Computed values

1. AlKO3Rb2 (C2/m, #12): r2SCAN computed VBM–CBM gap 3.5 eV
2. LuMnSn2 (Pbam): r2SCAN volume 22 Å³/atom
3. Ca2MoO6Ta (P2_1/c, #14): r2SCAN+U spin-spiral energy gain over the lowest collinear state 0.9 meV per magnetic atom, spin rotation per unit length along the spiral propagation direction 213 ° per nm, spin-spiral period 17 Å, departure from collinearity between the closest mutually rotated neighbouring moments in the spiral 60 deg
4. Cu2GeS2Te (Imm2, #44): r2SCAN bulk elastic modulus 71 GPa